First-principles data

compound  case  method  remark  result
the gas-phase protolysis RhF6 + HCOOH → Rh(HCOO)F5 + HF  -  ωB97X-D3(BJ)  a species has a lower, rearranged form  distance between the newly bonded Rh and O atoms in the first product 2.04 Å; Mayer bond order (MBO) of the newly formed Rh–O bond in the first product 0.54; Hirshfeld partial charge on the Rh atom of the first product 0.89 e
Pbcn-phase HfO$_2$ with La substituting 12.5% of the cations, compensated by O vacancies at 3.12% of O sites  in-plane lattice fixed to the polar phase's (001) plane at -2% biaxial strain, most stable orientation of this phase, one Hf$_{28}$La$_4$O$_{62}$ special quasirandom structure  r²SCAN  not checked against measurements; the polar phase is strongly distorted  film energy relative to the polar orthorhombic phase (Pca2_1) film -2.0 meV per formula unit